DFT results

Rh$_3$PrB$_2$ [P6/mmm, No. 191]
functional: r²SCAN
main component V$_{zz}$ of the EFG tensor at Rh: 4.30 ×10²¹ V/m²
EFG asymmetry parameter η at the Rh site: 0.89
main component V$_{zz}$ of the EFG tensor at B: -0.27 ×10²¹ V/m²
EFG asymmetry parameter η at the B site: 0.00
size of the B NMR quadrupolar coupling C$_Q$: 0.268 MHz
maximum boron nuclear quadrupole resonance (NQR) frequency: 0.134 MHz

(NO₂)RuF₆ [Cmmm]
functional: r²SCAN+rVV10
main component V$_{zz}$ of the EFG tensor at Ru: -2.57 ×10²¹ V/m²
EFG asymmetry parameter η at the Ru site: 0.34
size of the Ru NMR quadrupolar coupling C$_Q$: 28.6 MHz
maximum ruthenium nuclear quadrupole resonance (NQR) frequency: 8.39 MHz
main component V$_{zz}$ of the EFG tensor at N: 0.38 ×10²¹ V/m²
EFG asymmetry parameter η at the N site: 0.61

ZnF3 [R-3c]
functional: r²SCAN
main component V$_{zz}$ of the EFG tensor at Zn: -0.40 ×10²¹ V/m²
EFG asymmetry parameter η at the Zn site: 0.00
size of the Zn NMR quadrupolar coupling C$_Q$: 1.18 MHz
maximum zinc nuclear quadrupole resonance (NQR) frequency: 0.353 MHz
main component V$_{zz}$ of the EFG tensor at F: 19.9 ×10²¹ V/m²
EFG asymmetry parameter η at the F site: 0.32

CaPdAu5 [I-4m2]
functional: r²SCAN
main component V$_{zz}$ of the EFG tensor at Ca: 0.85 ×10²¹ V/m²
EFG asymmetry parameter η at the Ca site: 0.00
size of the Ca NMR quadrupolar coupling C$_Q$: 0.841 MHz
maximum calcium nuclear quadrupole resonance (NQR) frequency: 0.180 MHz
main component V$_{zz}$ of the EFG tensor at Pd: -4.21 ×10²¹ V/m²
EFG asymmetry parameter η at the Pd site: 0.00

CaCr$_4$P$_4$O$_{16}$ [P1, No. 1]
functional: r²SCAN+U
main component V$_{zz}$ of the EFG tensor at Ca: 3.08 ×10²¹ V/m²
EFG asymmetry parameter η at the Ca site: 0.40
size of the Ca NMR quadrupolar coupling C$_Q$: 3.04 MHz
maximum calcium nuclear quadrupole resonance (NQR) frequency: 0.640 MHz

CaCeAg2Cl8 [P2/m]
functional: r²SCAN+rVV10
main component V$_{zz}$ of the EFG tensor at Ag: 4.33 ×10²¹ V/m²
EFG asymmetry parameter η at the Ag site: 0.12
main component V$_{zz}$ of the EFG tensor at Ca: -3.09 ×10²¹ V/m²
EFG asymmetry parameter η at the Ca site: 0.43
size of the Ca NMR quadrupolar coupling C$_Q$: 3.05 MHz
maximum calcium nuclear quadrupole resonance (NQR) frequency: 0.640 MHz

C$_{12}$H$_{10}$Cl$_2$N$_2$O$_6$ [P-1, No. 2]
functional: r²SCAN+rVV10
main component V$_{zz}$ of the EFG tensor at N: -7.21 ×10²¹ V/m²
EFG asymmetry parameter η at the N site: 0.33
size of the N NMR quadrupolar coupling C$_Q$: 3.57 MHz
maximum nitrogen nuclear quadrupole resonance (NQR) frequency: 2.97 MHz
main component V$_{zz}$ of the EFG tensor at Cl: 35.7 ×10²¹ V/m²
EFG asymmetry parameter η at the Cl site: 0.21

CsGa2PaBr8 [P-1]
functional: r²SCAN+rVV10
main component V$_{zz}$ of the EFG tensor at Cs: 5.47 ×10²¹ V/m²
EFG asymmetry parameter η at the Cs site: 0.61
size of the Cs NMR quadrupolar coupling C$_Q$: 0.454 MHz
maximum cesium nuclear quadrupole resonance (NQR) frequency: 0.094 MHz
main component V$_{zz}$ of the EFG tensor at Ga: 8.43 ×10²¹ V/m²
EFG asymmetry parameter η at the Ga site: 0.71

titanium ditelluride [R-3m, No. 166]
functional: r²SCAN+rVV10
main component V$_{zz}$ of the EFG tensor at Ti: -3.00 ×10²¹ V/m²
EFG asymmetry parameter η at the Ti site: 0.00
size of the Ti NMR quadrupolar coupling C$_Q$: 17.9 MHz
maximum titanium nuclear quadrupole resonance (NQR) frequency: 3.84 MHz
main component V$_{zz}$ of the EFG tensor at Te: -12.3 ×10²¹ V/m²
EFG asymmetry parameter η at the Te site: 0.01

OsCa$_3$Na$_3$O$_8$ [R-3m, No. 166]
functional: r²SCAN
main component V$_{zz}$ of the EFG tensor at Na: 1.16 ×10²¹ V/m²
EFG asymmetry parameter η at the Na site: 0.74
size of the Na NMR quadrupolar coupling C$_Q$: 2.93 MHz
maximum sodium nuclear quadrupole resonance (NQR) frequency: 1.59 MHz
main component V$_{zz}$ of the EFG tensor at Ca: -6.09 ×10²¹ V/m²
EFG asymmetry parameter η at the Ca site: 0.79

Au$_2$PdTe$_4$ [Imma, No. 74]
functional: r²SCAN+rVV10
main component V$_{zz}$ of the EFG tensor at Pd: -2.59 ×10²¹ V/m²
EFG asymmetry parameter η at the Pd site: 0.29
size of the Pd NMR quadrupolar coupling C$_Q$: 41.3 MHz
maximum palladium nuclear quadrupole resonance (NQR) frequency: 12.2 MHz

Zn3(AsO4)2·8H2O [C2/m]
functional: r²SCAN+rVV10
main component V$_{zz}$ of the EFG tensor at As: 3.55 ×10²¹ V/m²
EFG asymmetry parameter η at the As site: 0.86
size of the As NMR quadrupolar coupling C$_Q$: 26.7 MHz
maximum arsenic nuclear quadrupole resonance (NQR) frequency: 14.9 MHz

YCa$_5$ [P2/m, No. 10]
functional: r²SCAN
main component V$_{zz}$ of the EFG tensor at Y: -2.48 ×10²¹ V/m²
EFG asymmetry parameter η at the Y site: 0.76

C$_{13}$H$_{10}$N$_2$O$_6$S [P-1, No. 2]
functional: r²SCAN+rVV10
main component V$_{zz}$ of the EFG tensor at S: 4.90 ×10²¹ V/m²
EFG asymmetry parameter η at the S site: 0.19
size of the S NMR quadrupolar coupling C$_Q$: 8.22 MHz
maximum sulfur nuclear quadrupole resonance (NQR) frequency: 4.14 MHz

lithium yttrium polyphosphate [C2/c, No. 15]
functional: r²SCAN
main component V$_{zz}$ of the EFG tensor at Li: -0.167 ×10²¹ V/m²
EFG asymmetry parameter η at the Li site: 0.31
size of the Li NMR quadrupolar coupling C$_Q$: 0.162 MHz
maximum lithium nuclear quadrupole resonance (NQR) frequency: 0.082 MHz
main component V$_{zz}$ of the EFG tensor at Y: 3.43 ×10²¹ V/m²
EFG asymmetry parameter η at the Y site: 0.98

Rh$_2$NiTe$_4$ [Fd-3m, No. 227]
functional: r²SCAN
main component V$_{zz}$ of the EFG tensor at Ni: 0.00 ×10²¹ V/m²
main component V$_{zz}$ of the EFG tensor at Rh: -2.74 ×10²¹ V/m²
EFG asymmetry parameter η at the Rh site: 0.00
main component V$_{zz}$ of the EFG tensor at Te: -7.89 ×10²¹ V/m²
EFG asymmetry parameter η at the Te site: 0.00

GaRu$_6$Ta$_5$ [Immm, No. 71]
functional: r²SCAN
main component V$_{zz}$ of the EFG tensor at Ga: -1.23 ×10²¹ V/m²
EFG asymmetry parameter η at the Ga site: 0.79
size of the Ga NMR quadrupolar coupling C$_Q$: 5.07 MHz
maximum gallium nuclear quadrupole resonance (NQR) frequency: 2.79 MHz

CdPbO$_3$ [Pnma, No. 62]
functional: r²SCAN
main component V$_{zz}$ of the EFG tensor at Pb: 11.2 ×10²¹ V/m²
EFG asymmetry parameter η at the Pb site: 0.19
main component V$_{zz}$ of the EFG tensor at Cd: -9.14 ×10²¹ V/m²
EFG asymmetry parameter η at the Cd site: 0.10

Y2MnO2Se2 [P-4m2]
functional: r²SCAN
main component V$_{zz}$ of the EFG tensor at Y: 7.23 ×10²¹ V/m²
EFG asymmetry parameter η at the Y site: 0.14
main component V$_{zz}$ of the EFG tensor at Mn: -1.62 ×10²¹ V/m²
EFG asymmetry parameter η at the Mn site: 0.00
size of the Mn NMR quadrupolar coupling C$_Q$: 12.9 MHz
maximum manganese nuclear quadrupole resonance (NQR) frequency: 3.87 MHz

Ho3Ag4Sn4 [Immm]
functional: r²SCAN
main component V$_{zz}$ of the EFG tensor at Ag: -3.06 ×10²¹ V/m²
EFG asymmetry parameter η at the Ag site: 0.32

ZnCaSi$_2$ [Cmcm, No. 63]
functional: r²SCAN
main component V$_{zz}$ of the EFG tensor at Ca: -0.88 ×10²¹ V/m²
EFG asymmetry parameter η at the Ca site: 0.09
size of the Ca NMR quadrupolar coupling C$_Q$: 0.873 MHz
maximum calcium nuclear quadrupole resonance (NQR) frequency: 0.187 MHz
main component V$_{zz}$ of the EFG tensor at Zn: -2.28 ×10²¹ V/m²
EFG asymmetry parameter η at the Zn site: 0.36

Zr$_2$YBa$_3$O$_9$ [P-3m1, No. 164]
functional: r²SCAN
main component V$_{zz}$ of the EFG tensor at Y: -1.24 ×10²¹ V/m²
EFG asymmetry parameter η at the Y site: 0.00
main component V$_{zz}$ of the EFG tensor at Zr: 0.47 ×10²¹ V/m²
EFG asymmetry parameter η at the Zr site: 0.00
size of the Zr NMR quadrupolar coupling C$_Q$: 1.98 MHz
maximum zirconium nuclear quadrupole resonance (NQR) frequency: 0.595 MHz

Zn$_2$TaMg [P4/mmm, No. 123]
functional: r²SCAN
main component V$_{zz}$ of the EFG tensor at Mg: 0.53 ×10²¹ V/m²
EFG asymmetry parameter η at the Mg site: 0.00
size of the Mg NMR quadrupolar coupling C$_Q$: 2.57 MHz
maximum magnesium nuclear quadrupole resonance (NQR) frequency: 0.772 MHz
main component V$_{zz}$ of the EFG tensor at Ta: 18.6 ×10²¹ V/m²
EFG asymmetry parameter η at the Ta site: 0.00

Tl$_3$Fr$_2$Cl$_5$ [C2/m, No. 12]
functional: r²SCAN+rVV10
main component V$_{zz}$ of the EFG tensor at Fr: -2.90 ×10²¹ V/m²
EFG asymmetry parameter η at the Fr site: 0.70

AlPtZr [P-62m, No. 189]
functional: r²SCAN
main component V$_{zz}$ of the EFG tensor at Zr: 5.98 ×10²¹ V/m²
EFG asymmetry parameter η at the Zr site: 0.65
size of the Zr NMR quadrupolar coupling C$_Q$: 25.4 MHz
maximum zirconium nuclear quadrupole resonance (NQR) frequency: 7.13 MHz
main component V$_{zz}$ of the EFG tensor at Al: 0.59 ×10²¹ V/m²
EFG asymmetry parameter η at the Al site: 0.70

AuCu$_2$MgSc$_4$ [R-3m, No. 166]
functional: r²SCAN
main component V$_{zz}$ of the EFG tensor at Mg: -0.68 ×10²¹ V/m²
EFG asymmetry parameter η at the Mg site: 0.00
size of the Mg NMR quadrupolar coupling C$_Q$: 3.28 MHz
maximum magnesium nuclear quadrupole resonance (NQR) frequency: 0.983 MHz
main component V$_{zz}$ of the EFG tensor at Cu: 1.52 ×10²¹ V/m²
EFG asymmetry parameter η at the Cu site: 0.00

Fe$_3$Zr$_2$Hf [P4/mmm, No. 123]
functional: r²SCAN
main component V$_{zz}$ of the EFG tensor at Hf: 4.73 ×10²¹ V/m²
EFG asymmetry parameter η at the Hf site: 0.00
size of the Hf NMR quadrupolar coupling C$_Q$: 386 MHz
maximum hafnium nuclear quadrupole resonance (NQR) frequency: 82.7 MHz
main component V$_{zz}$ of the EFG tensor at Zr: 0.84 ×10²¹ V/m²
EFG asymmetry parameter η at the Zr site: 0.00

GaCo$_2$Sr [P6$_3$/mmc, No. 194]
functional: r²SCAN
main component V$_{zz}$ of the EFG tensor at Sr: -11.5 ×10²¹ V/m²
EFG asymmetry parameter η at the Sr site: 0.00
size of the Sr NMR quadrupolar coupling C$_Q$: 84.9 MHz
maximum strontium nuclear quadrupole resonance (NQR) frequency: 14.1 MHz
main component V$_{zz}$ of the EFG tensor at Co: 2.03 ×10²¹ V/m²
EFG asymmetry parameter η at the Co site: 0.00

InCuSc$_2$ [P4/mmm, No. 123]
functional: r²SCAN
main component V$_{zz}$ of the EFG tensor at Sc: 0.49 ×10²¹ V/m²
EFG asymmetry parameter η at the Sc site: 0.00
size of the Sc NMR quadrupolar coupling C$_Q$: 2.61 MHz
maximum scandium nuclear quadrupole resonance (NQR) frequency: 0.560 MHz
main component V$_{zz}$ of the EFG tensor at Cu: 2.08 ×10²¹ V/m²
EFG asymmetry parameter η at the Cu site: 0.00

Zr6MnCu [I4/mmm]
functional: r²SCAN
main component V$_{zz}$ of the EFG tensor at Mn: 2.56 ×10²¹ V/m²
EFG asymmetry parameter η at the Mn site: 0.00
size of the Mn NMR quadrupolar coupling C$_Q$: 20.4 MHz
maximum manganese nuclear quadrupole resonance (NQR) frequency: 6.12 MHz
main component V$_{zz}$ of the EFG tensor at Cu: -2.06 ×10²¹ V/m²
EFG asymmetry parameter η at the Cu site: 0.00

AlZn$_2$Sr$_2$ [C2/m, No. 12]
functional: r²SCAN
main component V$_{zz}$ of the EFG tensor at Al: 1.28 ×10²¹ V/m²
EFG asymmetry parameter η at the Al site: 0.00
size of the Al NMR quadrupolar coupling C$_Q$: 4.53 MHz
maximum aluminum nuclear quadrupole resonance (NQR) frequency: 1.36 MHz

VAlCsF$_6$ [Imma, No. 74]
functional: r²SCAN+U
main component V$_{zz}$ of the EFG tensor at Cs: 1.16 ×10²¹ V/m²
EFG asymmetry parameter η at the Cs site: 0.86
size of the Cs NMR quadrupolar coupling C$_Q$: 0.096 MHz
maximum cesium nuclear quadrupole resonance (NQR) frequency: 0.019 MHz
main component V$_{zz}$ of the EFG tensor at Al: 1.37 ×10²¹ V/m²
EFG asymmetry parameter η at the Al site: 0.07